Simulation summary

When monoclinic ScSbO₄ (P2/c) is calculated with r2SCAN (remark: without LO-TO splitting), the ω_max(Γ) is 763 cm-1.
When NaOH (P21) is calculated with r2SCAN (remark: without LO-TO splitting), the ω_max(Γ) is 3660 cm-1.